First-principles data

With vdW-DF3-opt2, we obtain for Ta₃Te₂ (space group I4/mmm, No. 139) a computed band gap E_g of 0.0 eV.

With G0W0 with spin-orbit coupling, we obtain for MgCdZn2S4 (space group I-4) a computed band gap E_g of 3.7 eV.

Calculations on cubic sodium tetraselenophosphate with hybrid DFT (HSE06) yield a computed band gap E_g of 2.1 eV.

Calculations on TiMnPt2 (space group I4/mmm) with DFT (r2SCAN) yield a computed band gap E_g of 0.0 eV.

With DFT (r2SCAN), we obtain for Pd₃Ag₄ (space group R3̄m, No. 166) a computed band gap E_g of 0.0 eV.

With DD-r2SCANH with spin-orbit coupling, we obtain for AgBiW₂O₈ (silver bismuth tungstate) (space group C2/m, No. 12) a computed band gap E_g of 3.9 eV.

Calculations on KBiO₂ (space group C2/c, No. 15) with hybrid DFT (HSE06) yield a computed band gap E_g of 2.7 eV.

With hybrid DFT (HSE06), we obtain for Ag3Hg2In3Te8 (space group P-4) a computed band gap E_g of 0.7 eV.

With hybrid DFT (HSE06), we obtain for NaLuTe₂ (space group R3̄m, No. 166) a computed band gap E_g of 2.0 eV.

Calculations on LaIn₇Se₂₀ (space group Cm, No. 8) with hybrid DFT (HSE06) yield a computed band gap E_g of 1.5 eV.

Calculations on Li₂Ba₂HfSe₅ (space group C2/m, No. 12) with hybrid DFT (HSE06) yield a computed band gap E_g of 1.6 eV.

Calculations on La5Pd5Cu2 (space group C2/m) with DFT (r2SCAN) yield a computed band gap E_g of 0.0 eV.